At the rVV10 level, BaN2 (space group I4/mmm) shows a density of states within about 0.2 eV of the Fermi energy of 0.605 states/eV per atom, a mean Fermi speed of 5.085 10⁵ m/s, an isotropically averaged Drude plasma energy of 4.933 eV, an ωp (basal plane) of 4.155 eV, a Drude plasma energy ħω_p along the c axis of 6.202 eV and a direction-averaged resistivity scaling figure of merit (ρ0λ) of 11.27 10⁻¹⁶ Ω m².